Computed values

tetragonal-phase HfO2 with space group P42/nmc, polar-phase (111) in-plane lattice, ε∥ = 0%, this phase in its lowest-energy epitaxial orientation by r2SCAN+rVV10 => V per cation 32.97 Å³, σin-plane, mean (+ tensile, − compressive) 0.0 GPa
TiO2 (anatase, 8 f.u.) with 2 of the Ti sites occupied by Er and 1 of the O sites vacant, minimum-energy configuration among those examined, symmetry P1, at zero applied stress, ideal anatase axes ordered a ≤ b by DFT (PBEsol) (remark: not checked against measurements; the anatase cell is probably only metastable; the anatase cell is partly reconstructed) => lattice parameter a 3.617 Å, lattice constant b 3.814 Å, c-axis length 10.506 Å, V/Z 36.06 Å³, greatest deviation of any interaxial angle from 90° 4.9 degrees
reaction Ir(Me-amd)(CO)2* → Ir(Me-amd)(CO)* + CO* on Al/Ir-terminated IrAl(110), Me-amd: N,N'-dimethylacetamidinate by rev-vdW-DF2 => dTS(Ir-C), breaking bond 2.87 Å, ν_imag of the transition state (magnitude, slab frozen) 30 1/cm, net adsorbate charge at the transition state from Bader analysis -0.71 e, zero-point energy contribution to the forward activation barrier -0.07 eV
Ti at the Σ13 (510)[001] symmetric tilt grain boundary in bcc Mo, substituting on the most open Mo site, one solute atom per 0.76 nm² by r2SCAN meta-GGA (remark: this method missed its lab check) => solute segregation energy, referenced to a substitutional site in bulk Mo (negative values favour segregation) -0.11 eV
reaction Ta(N(CH3)2)(NH2)* + H* → Ta(NH2)* + HN(CH3)2* on N-terminated ε-TaN(10-11) by r2SCAN+rVV10//rev-vdW-DF2 (remark: this method puts whole depositions too far uphill) => reaction energy with each species adsorbed separately 1.07 eV
scission of the Si-N bond of SiF3-NHSiH3 (a Si3N4 model cluster) by OH⁻ in aqueous solution, microsolvated by 3 extra waters, 1 mol/L etchant, associative route by LC-ωPBE-D3(BJ)/SMD//B3LYP-D4 (remark: this method missed its lab check) => Gibbs free energy of association of the separated reactants into the reactant complex at 25 °C 13.2 kJ mol⁻¹, ΔG at 25 °C from the separated reactants to the first transition state (Si–O bond formation with hydrogen transfer) 41.0 kJ mol⁻¹, Gibbs energy change from the separated reactants to the first intermediate (adduct) at 25 °C -72.3 kJ mol⁻¹, ΔG of TS2 vs. separated reactants (H transfer, 25 °C) -14.2 kJ mol⁻¹, Gibbs free energy of the second intermediate (adduct) relative to the separated reactants at 25 °C -18.1 kJ mol⁻¹, ΔG(INT3, adduct) vs. separated reactants at 25 °C -41.4 kJ mol⁻¹
V_O–NH complex near the a-SiO2/a-InGaZnO4 interface (model 2), 6.6 Å deep in a-InGaZnO4, measured from interface 1 by HSE06 hybrid DFT (remark: one site in one model; the passivant doesn't stay bonded at the defect; not checked against measurements) => binding energy with respect to a gas-phase NH radical, positive when bound, with charge q = +1 before and after 4.54 eV, binding energy with respect to a gas-phase NH radical, positive when bound, with charge q = 0 before and after 5.71 eV, binding energy of NH relative to the free radical (Fermi energy at the a-InGaZnO4 conduction-band minimum, positive if favourable) 5.71 eV
low-density amorphous InGaZnO4 (4.75 g/cm³), Ga atom (bonded to 4 O; to 5 O without the defect; 2.18 Å from the defect) at an O vacancy holding one H (charge +1; as H on metal; the missing O was bonded to 1 In, 1 Ga and 2 Zn; nearest metals Zn at 1.7 Å, Zn at 1.9 Å, Ga at 2.2 Å, In at 2.5 Å and Zn at 3.1 Å) by HSE06 on r2SCAN geometries (remark: such values missed their lab check; a learned potential made the glass) => nuclear quadrupole coupling constant C_Q of ⁷¹Ga 33.0 MHz
gas-phase reaction HfCpCl3 + Si(OCH3)(OSiH3)3 → Hf(OSi(OSiH3)3)CpCl2 + CH3Cl, second reactant: a molecular model of a methoxy group; surface modeled: silica by ωB97X-D3(BJ) => r(Hf–O) for the bond formed in the first product 1.94 Å, BO_Mayer(Hf–O) of the new bond in product 1 0.99, Hirshfeld partial charge on the Hf atom of the first product 0.64 e, C–Cl internuclear separation for the new bond in the second-listed product 1.77 Å, C-Cl Mayer BO (bond formed, product 2) 0.97, Hirshfeld charge at the C center of the second product -0.08 e
amorphous Si3N4 with 4.3 NH2 and 4.3 NH per nm², carrying the product of Ru(tmm)(CO)3 → Ru(tmm)(CO)2* + CO, reaction Ru(tmm)(CO)2* + H2 → Ru(tmm)(CO)2(H2) (which leaves the surface), 1.16 nm² periodic slab, gas held at 10 Pa by transition-state theory on rev-vdW-DF2//r2SCAN+rVV10 (remark: not checked against measurements; its edge-sharing tetrahedra may be unusually reactive; one patch of a glass that a learned potential made; the slab has a lower form) => Arrhenius activation energy of the gaseous product's desorption step, 250 °C 0.50 eV, log10 k in s⁻¹ for the product desorption step at 250 °C 13.0
an isolated pair of neutral Ne and Na atoms, lowest electronic state found, spin-unrestricted by scalar-relativistic r2SCAN => ⟨S²⟩ at 0.35 Å 3.75, ⟨S²⟩ at 0.4 Å 3.75, ⟨S²⟩ at 0.45 Å 3.75, ⟨S²⟩ at 0.5 Å 3.75, ⟨S²⟩ at 0.6 Å 0.78, ⟨S²⟩ at 0.7 Å 0.78
gaseous Ta(OH)2⁻, triplet, anion of: dihydroxotantalum by ωB97X-D3(BJ) => zero point energy (ZPE) 0.633 eV, min. harmonic vib. freq. 93 1/cm, largest harmonic wavenumber 4014 1/cm
amorphous Ga-Zn oxide (Ga:Zn = 1:5), Zn atom (bonded to 4 O; 3.67 Å from the defect) at interstitial H (charge -1; as a hydroxyl; nearest metals Zn at 2.4 Å, Zn at 2.4 Å, Zn at 2.6 Å, Zn at 2.6 Å and Zn at 3.3 Å) by LAK on r2SCAN geometries (remark: such values missed their lab check; a learned potential made the glass; it may ionize in a larger cell; metals trap two of the electrons, and in HSE06 such forms are almost never as stable as charge +1; includes a lasting rearrangement of the glass) => QCC C_Q for Zn-67 -23.9 MHz
clean TiN(100) surface, ordered monolayer of the phosphonic acid C11H25O3P (R-PO(OH)2 → RPO3H* + ½ H2, R = undecyl), 3.2 × 10¹⁴ molecules/cm², 2 per cell by rev-vdW-DF2 (remark: this kind of calculation missed its lab check; such changes were mostly too negative) => work function shift relative to the uncoated surface 0.32 eV
borophosphosilicate glass with three B and two P to 14 Si (modelled as Si28B6P4O75), one Ne atom, at one cell's bottleneck, in a ring of 5 Si, 3 B, 1 P and 9 O atoms, centred 1.92 Å from the nearest atom of the undisturbed glass, closest contact Ne to B 2.30 Å by PBE0-D3(BJ) on r2SCAN+rVV10 geometries (remark: not checked against measurements; the glass is a bond-switching model; the top is approximate, as no saddle converged) => permeation barrier (highest point on the lowest-barrier path through the glass, relative to the free gas) 0.71 eV, ETS − E_min for diffusion (TS: highest point of the easiest path through the glass, min: lowest-energy site) 0.81 eV
Mn at the (11-23)[1-100] symmetric tilt grain boundary of hcp Ru, solute coverage of one atom per 0.83 nm² by r2SCAN meta-GGA (remark: this method missed its lab check) => solute segregation energy to the lowest-energy site from a substitutional site in bulk Ru (negative if bound) -0.63 eV
gaseous BaMe2⁺, doublet, cation of: dimethylbarium by ωB97X-D3(BJ) => zero point energy (ZPE) 1.756 eV
Si(100)-(2×1):H with one H bonded to each Si of every dimer, band of the antisymmetric C-H stretch of CH3 bonded to O (the higher in wavenumber of 2 such; 2 modes per cell) at the reacting site after the step Si-H* + Si(nPr)(OMe)3 → Si-Si(nPr)(OMe)2* + MeOH, cell area 1.2 nm² by DFT (PBEsol) (remark: the product may have lower forms) => intensity-weighted mean harmonic frequency 3010 1/cm
gas-phase ligand exchange Ir(MeCp)(chd) + Al(CH3)3 → Ir(CH3)(chd) + Al(MeCp)(CH3)2, chd: 1,3-cyclohexadiene by r2SCAN-D4//ωB97X-D3(BJ) (remark: not checked against measurements) => ΔHTS (298 K, singlet, step 1 of 2, vs. separated reactants) 71.0 kJ mol⁻¹
gas-phase reaction SiCl3(CH2CH2CH3) + SiH3NHSiH3 → SiCl2(N(SiH3)2)(CH2CH2CH3) + HCl, second reactant: a molecular model of an imide bridge; surface modeled: silicon nitride by transition-state theory with Eckart tunneling on ωB97M-V//ωB97X-D3(BJ) (remark: not checked against measurements; part of the path wasn't followed, so the barrier may be higher) => log₁₀ of the second-order rate constant (cm³ molecule⁻¹ s⁻¹) in the infinite-pressure limit at 100 °C -27.0, log₁₀ of the second-order rate constant (cm³ molecule⁻¹ s⁻¹) in the infinite-pressure limit at 200 °C -24.8, log₁₀ of the second-order rate constant (cm³ molecule⁻¹ s⁻¹) in the infinite-pressure limit at 300 °C -23.3, log₁₀ of the second-order rate constant (cm³ molecule⁻¹ s⁻¹) in the infinite-pressure limit at 400 °C -22.2
platinum monosilicide(110) [Pnma], outer planes as cut: Si/Pt/Pt/Si at depths of 0.0/0.5/0.6/1.1 Å, axes: 5.7 × 3.6 × 6.0 Å by RPBE//rev-vdW-DF2 (remark: not checked against measurements) => γ_surf 1.17 J m-2
bare, unpassivated (001) surface of the C54 polymorph of TiSi2, surface Si atom (bonded to 2 Si and 4 Ti, and to Si of the adsorbate; 0.1 Å below the adsorbate-free surface's top heavy atom; one of 2 alike) beside intact adsorbed SiH2Cl2, θ = 0.64 nm⁻² by r2SCAN ΔSCF on r2SCAN+rVV10 geometries (remark: its lab check passed, but had no case like this; the thin slab distorts; the surface is metastable, as it has a lower form; at best metastable, as a reacted form is lower) => silicon 2p3/2 electron binding energy below the Fermi level after calibration against a single experimental peak 98.97 eV, Si 2p3/2 binding energy shift relative to the substrate peak -0.01 eV, Si 2p3/2 CLS in the initial-state approximation, relative to the substrate peak 0.15 eV, relaxation contribution to the Si 2p3/2 chemical shift with respect to the substrate peak -0.16 eV
the aqueous cleavage of the Si-H bond of Si(GeH3)F2-H (a cluster model of SiGe) by HF2⁻, 3 further explicit waters, etchant at 1 mol/L, associative path by ωB97M-V/C-PCM//B3LYP-D4 (remark: this method missed its lab check; in ωB97M-V/SMD it lies below a neighboring minimum, so is no barrier from that side) => G_rel of the 1st TS (forming Si–F bond, 25 °C, zero at separated reactants) 20.5 kJ mol⁻¹
F interstitial in amorphous In-Ga-Zn-O (In:Ga:Zn = 1:1:2), fluoride site at q = -1, bond lengths F–Ga 2.05 Å and F–In 2.15 Å, EF at the CBM, referenced to ½F2 by DD-PBE0 (remark: a learned potential made the glass; not checked against measurements; one site in one model) => formation energy in charge state -1 -3.20 eV
polar orthorhombic ZrO2 with Ti substituting for 12.5% of the cations, coherently strained (111) film, -2% biaxial, disorder represented by one Zr28Ti4O64 quasirandom cell, single ferroelectric domain, 1-axis long, 3-axis parallel to the fluorite-referenced polarization by DFT-LDA (remark: not checked against measurements) => e33 -2.47 C/m2, e31 -1.30 C/m2, e32 -2.15 C/m2, e15 -0.22 C/m2, e24 0.92 C/m2
the gas-phase dissociative electron attachment e⁻ + Ru(MeCp) → Ru⁻ + MeCp by B2GP-PLYP-D3(BJ)//ωB97X-D3(BJ) (remark: not checked against measurements; an atom's spin-orbit lowering may be too small) => thermochemical threshold at 0 K 2.55 eV
gas-phase reaction Ti(NMe2)3(OtBu) → Ti(NMe2)3 + OtBu by a collision-limit estimate on ωB97M(2)//PBE0-D3(BJ) (remark: not checked against measurements) => upper bound on log10(k∞/s⁻¹) at 200 °C -31.8, upper bound on log10(k∞/s⁻¹) at 300 °C -22.8, upper bound on log10(k∞/s⁻¹) at 400 °C -16.5
the gas-phase dissociation IrCp(thf)⁺ → Ir(thf)⁺ (rearranged) + Cp, thf: tetrahydrofuran by ωB97M-V//ωB97X-D3(BJ) (remark: not checked against measurements) => 0 K dissociation energy 3.55 eV
gaseous IrCp(CO)(SMe2), name: carbonyl(cyclopentadienyl)(dimethyl sulfide)iridium by ωB97M-V//ωB97X-D3(BJ) (remark: the ion is at best metastable) => proportion of Ir 5d character in the extra electron's orbital at the fragmented anion geometry 52 %, proportion of C 2p character in the extra electron's orbital at the fragmented anion geometry 37 %, proportion of O 2p character in the extra electron's orbital at the fragmented anion geometry 7 %, r.m.s. radius of the captured electron's orbital in the anion after dissociation 1.9 Å
MoBe12 [I4/mmm], r2SCAN structure by LAK + Boltzmann transport with a constant relaxation time (remark: the same calculation in r2SCAN missed its lab check on Hall coefficients for a constant mean free path; the mean Hall coefficient's sign depends on the scattering that is assumed) => weak-field ordinary Hall coefficient at 295 K with the magnetic field along the a axis 3.61 ×10⁻¹⁰ m³/C, weak-field ordinary Hall constant at 295 K for a c-axis field (positive if hole-like) 10.9 ×10⁻¹⁰ m³/C, ordinary ⟨RH⟩ (295 K, B → 0, orientation average) 6.06 ×10⁻¹⁰ m³/C
interstitial O in a stack of amorphous Al2O3 between TiN(001) electrodes, 2.5 Å inside the electrode from interface 1, 8.6×10¹³ per cm² by HSE06 hybrid DFT (remark: one site in one model; the defect moves or rebonds away from this site) => qB(O), the net Bader charge -1.37 e
the gas-phase reaction MoCl5 + Si(NH2)4 → Mo(NHSi(NH2)3)Cl4 + HCl, second reactant: a molecular model of an amino group; surface modeled: silicon nitride by ωB97M-V//ωB97X-D3(BJ) (ωB97X-V for some structures) (remark: another of the model's groups binds in the highest saddle, which may lie too low) => ratio of the Eckart tunneling-corrected to the uncorrected rate constant for the highest TS at 100 °C 1, ratio of the Eckart tunneling-corrected to the uncorrected rate constant for the highest TS at 200 °C 1, ratio of the Eckart tunneling-corrected to the uncorrected rate constant for the highest TS at 300 °C 1, ratio of the Eckart tunneling-corrected to the uncorrected rate constant for the highest TS at 400 °C 1